Computed values

clean TiN(100) surface, reaction RuCpEt(CO)2 → Ru(C5H5)Et(CO)* + CO* (RuCpEt(CO)2 = dicarbonyl(cyclopentadienyl)(ethyl)ruthenium) at a full inhibitor layer of bis(dimethylamino)dimethylsilane (bound by SiMe2(NMe2)2 → SiC4H12N* + C2H6N*; 1.1 per nm²), less one molecule per cell,, A = 1.78 nm², P = 10 Pa by transition-state theory on r2SCAN+rVV10 (remark: not checked against measurements; an unconfirmed saddle; other bonds change too; with estimated vibrations) → log10(A / s⁻¹) for the reaction from the adsorbed state at 250 °C 13.1, log10 of the first-order rate constant for reaction of the adsorbed species, in s⁻¹, at 250 °C 8.5
clean Ru(0001) surface, reaction MeSO3H → CH3O3S* + H* (by C-H scission; MeSO3H = methanesulfonic acid), A = 1.01 nm², P = 10 Pa by transition-state theory on optB88-vdW//r2SCAN+rVV10 (remark: r2SCAN+rVV10 missed its lab check on sticking probabilities; a lower, reacted state exists; assumes that the H is carried off; with estimated vibrations) → log10 of the net turnover frequency in s⁻¹ at 150 °C, neglecting competing reactions 2.9, log10 of the net turnover frequency in s⁻¹ at 250 °C, neglecting competing reactions 2.3, log10 of the net turnover frequency in s⁻¹ at 350 °C, neglecting competing reactions 1.9, log10 of the net turnover frequency in s⁻¹ at 450 °C, neglecting competing reactions 1.7
amorphous SiO₂ with 4.1 OH per 100 Å² of surface, reaction O-[C10H23Si]* + HfCl4 → O-HfCl3* + [C10H23Si]Cl at a full inhibitor layer of (dimethylamino)dimethyl(octyl)silane (bound by SiMe2(nOct)(NMe2) + H* → SiC10H23* + C2H7N; 2.8 per nm²), A = 1.45 nm², P = 10 Pa by transition-state theory on r2SCAN+rVV10 (remark: not checked against measurements; an unconfirmed saddle; one patch of a glass that a learned potential made; the slab has a lower form; with estimated vibrations) → log10(A / s⁻¹) for the reaction from the adsorbed state at 250 °C 11.6, log10 of the first-order rate constant for reaction of the adsorbed species, in s⁻¹, at 250 °C -9.1
clean Cu(111) surface, reaction Si(NCO)4 → Si(NCO)3* + NCO* at a full inhibitor layer of aniline (bound by aniline → C6H6N* + ½ H2; 5.4 per nm²), less one molecule per cell,, A = 1.48 nm², P = 10 Pa by transition-state theory on optB88-vdW//r2SCAN+rVV10 (remark: not checked against measurements; a higher saddle may lie on the way; a surface atom is drawn up, over an unknown barrier; an unconfirmed saddle; the product can fall back, so it assumes a further step that takes 1 s; with estimated vibrations) → log10 of the net turnover frequency in s⁻¹ at 150 °C, neglecting competing reactions -30.8, log10 of the net turnover frequency in s⁻¹ at 250 °C, neglecting competing reactions -27.7, log10 of the net turnover frequency in s⁻¹ at 350 °C, neglecting competing reactions -25.5
amorphous HfO₂ with 6.7 OH per 100 Å² of surface, reaction Hf(NMe2)4 → HfC8H24N4(H)* (in which the surface's O-H bond parts, with what it took from the surface in brackets; Hf(NMe2)4 = tetrakis(dimethylamido)hafnium) at a full inhibitor layer of 1,2-ethanedithiol (bound by ethanedithiol + OH* → C2H5S2* + H2O; 3.3 per nm²), surface cell area 1.19 nm² by optB88-vdW//r2SCAN+rVV10 (remark: not checked against measurements; one patch of a glass that a learned potential made) → transition-state energy relative to the separated reactants -0.54 eV, transition-state energy relative to the adsorbed state 0.51 eV
Si(110), with one H on each top Si atom, reaction Si-H* + Hf(MeCp)2Me(OMe) → Si-Hf(MeCp)2Me* + MeOH (Hf(MeCp)2Me(OMe) = methoxo(methyl)bis(methylcyclopentadienyl)hafnium), 1.25 nm² cell, gas at 10 Pa by transition-state theory on optB88-vdW//r2SCAN+rVV10 (remark: r2SCAN+rVV10 missed its lab check on sticking probabilities; a lower path may exist; the saddle may be that of another motion; with estimated vibrations) → log10 of the net turnover frequency in s⁻¹ at 150 °C, neglecting competing reactions -21.2, log10 of the net turnover frequency in s⁻¹ at 250 °C, neglecting competing reactions -17.6, log10 of the net turnover frequency in s⁻¹ at 350 °C, neglecting competing reactions -15.2, log10 of the net turnover frequency in s⁻¹ at 450 °C, neglecting competing reactions -13.4
bare W(110), reaction SiH2(NEt2)2 → SiH(NEt2)2* + H* (SiH2(NEt2)2 = bis(diethylamino)silane) at a full inhibitor layer of aniline (bound by aniline → C6H6N* + ½ H2; 2.7 per nm²), 1.48 nm² cell by rev-vdW-DF2//r2SCAN+rVV10 (remark: not checked against measurements; the top may be a constrained point on the way into the layer) → transition-state energy relative to the separated reactants -0.14 eV, inhibitor-induced shift in transition-state energy (inhibited minus uninhibited surface, each at its best site) 3.27 eV
amorphous Al₂O₃ with 7.2 OH per 100 Å² of surface, tetrakis(dimethylamido)molybdenum adsorbed on a full inhibitor layer of acetic acid (bound by AcOH + OH* → C2H3O2* + H2O; 5.4 per nm²), surface cell area 1.11 nm² by rev-vdW-DF2//r2SCAN+rVV10 (remark: not checked against measurements; one patch of a glass that a learned potential made; the reference layer relaxed to a lower form; the slab has a lower form) → adsorption energy of the intact molecule, negative when bound -0.53 eV